Computed values

Crystal; Case; Functional; net charge of the adsorbed species by Bader analysis [e]; Adsorbate-induced work function change [eV]; ω_max of the adsorbate (harmonic) [cm-1]
CH2OH adsorbed at Ru(0001) with 3.1 nm⁻² of pre-adsorbed Me-amd; 1.59 nm² cell, Me-amd: N,N'-dimethylacetamidinate; rev-vdW-DF2; -0.34; -0.08; 3143